{"compound": "BN", "space_group": "F-43m", "system": "Fe substituting for B, 1 in 27", "method": "PBEsol", "total magnetization of the cell [μ_B]": 1, "highest spin moment of any atom [μ_B]": 0.638}
{"compound": "BiSO", "space_group": "I4/mmm", "system": "neutral Bi vacancy, 30-atom cell", "method": "LDA", "remark": "doubtful", "total magnetization of the cell [μ_B]": 0.001, "highest spin moment of any atom [μ_B]": 0.000}
{"compound": "Sr2SiS4", "space_group": "Ama2", "system": "neutral Li interstitial, 28-atom cell", "method": "r²SCAN+D3(BJ)-ATM", "total magnetization of the cell [μ_B]": 1, "highest spin moment of any atom [μ_B]": 0.083}
{"compound": "CsIrS2", "space_group": "P63/mmc", "system": "As substituting for S, 1 in 16", "method": "PBEsol", "remark": "doubtful: the moment doesn't fit the electron count, so bands are partly filled on this k-mesh", "total magnetization of the cell [μ_B]": 0.778, "highest spin moment of any atom [μ_B]": 0.108}
{"compound": "monoclinic AlCdCuS₃", "space_group": "Cm", "system": "neutral vacant cadmium site (Va_Cd), supercell of 36 atoms", "method": "LDA", "remark": "doubtful: the moment doesn't fit the electron count, so bands are partly filled on this k-mesh", "total magnetization of the cell [μ_B]": 0.670, "highest spin moment of any atom [μ_B]": 0.060}
{"compound": "orthorhombic WBa₂O₅", "space_group": "Pnma", "system": "tin incorporated on the tungsten sublattice (Sn_W), 1 of 4 replaced", "method": "PBEsol", "total magnetization of the cell [μ_B]": 2, "highest spin moment of any atom [μ_B]": 0.346}
{"compound": "alpha-strontium metasilicate", "space_group": "C2/c", "system": "manganese incorporated on the silicon sublattice (Mn_Si) (site 2 of 2), 1 of 6 replaced", "method": "PBEsol", "total magnetization of the cell [μ_B]": 3, "highest spin moment of any atom [μ_B]": 2.247}
{"compound": "chalcopyrite CdGeP2", "space_group": "I-42d", "system": "Ta substituting for Ge, 1 in 8", "method": "PBEsol", "total magnetization of the cell [μ_B]": 1, "highest spin moment of any atom [μ_B]": 0.369}
{"compound": "Föppl-structure lithium peroxide", "system": "beryllium incorporated on the lithium sublattice (Be_Li) (site 2 of 2), 1 of 16 replaced", "method": "PBEsol", "total magnetization of the cell [μ_B]": 1, "highest spin moment of any atom [μ_B]": 0.353}
{"compound": "K2NiF4-type C2S", "space_group": "I4/mmm", "system": "gold incorporated on the calcium sublattice (Au_Ca), 1 of 10 replaced", "method": "PBEsol", "total magnetization of the cell [μ_B]": 0.999, "highest spin moment of any atom [μ_B]": 0.381}
{"compound": "trigonal KCsSeF₆", "space_group": "P312", "system": "neutral potassium interstitial (Kᵢ), supercell of 27 atoms", "method": "PBEsol", "total magnetization of the cell [μ_B]": 1, "highest spin moment of any atom [μ_B]": 0.168}
{"compound": "Na2CdSnCl6", "space_group": "R3", "system": "S substituting for Cl (site 1 of 2), 1 in 24", "method": "PBEsol", "total magnetization of the cell [μ_B]": 1, "highest spin moment of any atom [μ_B]": 0.216}
{"compound": "tetragonal Ni₂PdFeN", "space_group": "P4/mmm", "system": "carbon incorporated on the nitrogen sublattice (C_N), 1 of 6 replaced", "method": "HISS", "total magnetization of the cell [μ_B]": 27.98, "highest spin moment of any atom [μ_B]": 3.498}
{"compound": "trigonal CuAgF₆", "space_group": "P312", "system": "neutral oxygen in an interstitial position (Oᵢ), supercell of 24 atoms", "method": "PBEsol", "total magnetization of the cell [μ_B]": 0.074, "highest spin moment of any atom [μ_B]": 0.596}
{"compound": "trigonal ordered GaP₀.₂₅As₀.₇₅", "space_group": "P3m1", "system": "neutral vacant arsenic site (Va_As) (site 2 of 6), supercell of 48 atoms", "method": "r2SCAN", "remark": "doubtful", "total magnetization of the cell [μ_B]": 0.996, "highest spin moment of any atom [μ_B]": 0.110}
{"compound": "rhombohedral AlBiO₃", "system": "tellurium incorporated on the aluminum sublattice (Te_Al), 1 of 8 replaced", "method": "AM05", "total magnetization of the cell [μ_B]": 0.997, "highest spin moment of any atom [μ_B]": 0.296}
{"compound": "Pt3CdO6", "space_group": "Cmmm", "system": "Ga substituting for Cd, 1 in 4", "method": "r²SCAN+D3(BJ)-ATM", "remark": "doubtful: the moment doesn't fit the electron count, so bands are partly filled on this k-mesh", "total magnetization of the cell [μ_B]": 0.867, "highest spin moment of any atom [μ_B]": 0.065}
{"compound": "monoclinic Nb₂AlScO₈", "space_group": "Cm", "system": "neutral vacant niobium site (Va_Nb) (5-fold site), supercell of 36 atoms", "method": "PBEsol", "remark": "doubtful: the cell isn't fully relaxed", "total magnetization of the cell [μ_B]": 5, "highest spin moment of any atom [μ_B]": 1.424}
{"compound": "ilmenite-type magnesium metatitanate", "system": "arsenic incorporated on the oxygen sublattice (As_O), 1 of 24 replaced", "method": "r²SCAN+D3(BJ)-ATM", "total magnetization of the cell [μ_B]": 1, "highest spin moment of any atom [μ_B]": 0.399}
{"compound": "monoclinic AlSCl", "space_group": "C2/m", "system": "phosphorus incorporated on the sulfur sublattice (P_S), 1 of 12 replaced", "method": "r²SCAN+D3(BJ)", "total magnetization of the cell [μ_B]": 1.002, "highest spin moment of any atom [μ_B]": 0.348}
{"compound": "rhombohedral ordered In₀.₅Ga₀.₅AlO₃", "space_group": "R3̄", "system": "neutral vacant indium site (Va_In), supercell of 40 atoms", "method": "PBEsol+D3(BJ)", "total magnetization of the cell [μ_B]": 3, "highest spin moment of any atom [μ_B]": 0.266}
{"compound": "ScGaAlN3", "space_group": "P63mc", "system": "neutral Al vacancy, 36-atom cell", "method": "PBEsol", "remark": "doubtful: the moment doesn't fit the electron count, so bands are partly filled on this k-mesh", "total magnetization of the cell [μ_B]": 2.837, "highest spin moment of any atom [μ_B]": 0.478}
{"compound": "rhombohedral ZnMn₂C", "space_group": "R3̄m", "system": "nitrogen incorporated on the carbon sublattice (N_C), 1 of 7 replaced", "method": "r2SCAN", "remark": "doubtful", "total magnetization of the cell [μ_B]": 34.97}
{"compound": "hexagonal GeSi₂", "space_group": "P6₃/mmc", "system": "phosphorus incorporated on the silicon sublattice (P_Si) (next to 4 Si), 1 of 24 replaced", "method": "TASK", "remark": "doubtful", "total magnetization of the cell [μ_B]": 0.125, "highest spin moment of any atom [μ_B]": 0.009}